crystal  space group  case  theory  remark  migration barrier for diffusion along [001] (without zero-point energy) [eV]  migration barrier for diffusion along [001] (with zero-point energy) [eV]
TaN  P-62m  I migration by the interstitial mechanism, at rest I takes a site of N and pushes that atom out  r²SCAN  not checked against measurements; the small cell strains the interstitial, raising its energy; the small cell strains the saddle, raising its energy; a lower path may have been missed  3.96  3.94